When K on the Hf site (K_{Hf}) in ordered Hf0.5Zr0.5O2 in P-1 (ordered alloy, elemental reference states for all atomic chemical potentials) is calculated with r2SCAN with HSE06 band edges (remark: not checked against measurements), the formation energy for E_F in the middle of the band gap is 9.25 eV and the favored charge state for the Fermi level at the gap center is -3 e.

When Pb on the Zn site (Pb_{Zn}) in ordered ZnSe0.25S0.75 in P-43m (ordered alloy, elemental reference states for all atomic chemical potentials) is calculated with r2SCAN with HSE06 band edges (remark: not checked against measurements), the formation energy for E_F in the middle of the band gap is 2.03 eV and the favored charge state for the Fermi level at the gap center is 0.00 e.

When Pt on the W site (Pt_{W}) in tungstia in P21/c (atoms exchanged with reservoirs of the pure elements) is calculated with r2SCAN with HSE06 band edges (remark: not checked against measurements), the formation energy for E_F in the middle of the band gap is 9.57 eV and the favored charge state for the Fermi level at the gap center is -1 e.

We ran rev-vdW-DF2 with HSE06 band edges on Rh on the Ba site (Rh_{Ba}) in rhombohedral barium metatitanate (atoms exchanged with reservoirs of the pure elements) (remark: not checked against measurements) and found that its formation energy for E_F in the middle of the band gap is 7.67 eV and its favored charge state for the Fermi level at the gap center is 1 e.

When K on the Nb site (K_{Nb}) in rhombohedral lithium metaniobate in R3c (atoms exchanged with reservoirs of the pure elements) is calculated with HSE06 (remark: a hybrid suits this metal reservoir poorly; not checked against measurements), the formation energy for E_F in the middle of the band gap is 10.12 eV, the favored charge state for the Fermi level at the gap center is -4 e, the defect formation energy ΔH_D,q (q = +4, E_F = E_V) is 4.94 eV, the defect formation energy ΔH_D,q (q = +2, E_F = E_V) is 7.87 eV, the defect formation energy ΔH_D,q (q = 0, E_F = E_V) is 11.57 eV and the defect formation energy ΔH_D,q (q = -2, E_F = E_V) is 15.76 eV.

We ran rev-vdW-DF2 with HSE06 band edges on Mn on the Al site (Mn_{Al}) in ordered AlSb0.5As0.5 in P-4m2 (ordered alloy, elemental reference states for all atomic chemical potentials) (remark: not checked against measurements) and found that its formation energy for E_F in the middle of the band gap is 1.46 eV and its favored charge state for the Fermi level at the gap center is 0.00 e.

When Ag on the Bi site (Ag_{Bi}) in rhombohedral dibismuth triselenide in R-3m (atoms exchanged with reservoirs of the pure elements) is calculated with rev-vdW-DF2 with HSE06 band edges (remark: not checked against measurements), the formation energy for E_F in the middle of the band gap is 1.46 eV and the favored charge state for the Fermi level at the gap center is -2 e.

When Sc on the Pb site (Sc_{Pb}) in tetragonal perovskite lead(II) titanate (atoms exchanged with reservoirs of the pure elements) is calculated with r2SCAN with HSE06 band edges (remark: not checked against measurements), the formation energy for E_F in the middle of the band gap is -5.04 eV and the favored charge state for the Fermi level at the gap center is 1 e.